crystal	symmetry	case	experimental value	functional	formation energy [eV/atom]
TaSe	P1	-	-	r2SCAN+rVV10	-0.73
InTaF3	P-1	-	-	r²SCAN	-2.46
W5O12	Pbcn	-	-	r2SCAN+U	-2.03
ordered FeGa1.5Al2.5	C2	-	-	r²SCAN	-0.06
Mn3ZrS5	C2/m	-	-	r2SCAN+rVV10	-1.30
MnScN2	P4/nmm	-	-	r²SCAN	-1.35
3R-niobium disulphide	R3m	-	NbS2 (phase not stated): formation enthalpy -356 kJ/mol (298.15 K)	r2SCAN+rVV10	-1.22
FeNb5O14	P-1	-	-	r²SCAN	-2.70
Zr2VAl3	P6_3/mmc	-	-	r²SCAN	-0.52
Rh2Se3	Pbcn	no spin	-	r2SCAN+rVV10	-0.52
W3Be4B4	Immm	-	-	r²SCAN	-0.10
Ga2ZrO5	P2_1/c	-	-	r²SCAN	-2.67
Cr2Ge	P31m	-	-	r²SCAN	-0.01
SnNbO3F	P2_1/c	-	-	HSE	-2.39
LaGaO2	C2/m	-	-	r²SCAN	-2.74
CoBeSi	P4/nmm	-	-	r²SCAN	-0.07
TlAgBiF6	Cmmm	-	-	r²SCAN	-2.06
LaIn3O6	Cmcm	-	-	r²SCAN	-2.24
Hg2OS	P2	-	-	r2SCAN+rVV10	-0.50
NiB8	Imma	-	-	r²SCAN	-0.01
vanadium(IV) telluride	P-3m1	-	-	r2SCAN+rVV10	-0.44
Au2TaF3	P1	-	-	r²SCAN	-2.04
La12Ti12As25	P3	no spin	-	r2SCAN+rVV10	-1.33
LaMn3AlN4	Pmm2	-	-	r²SCAN	-0.92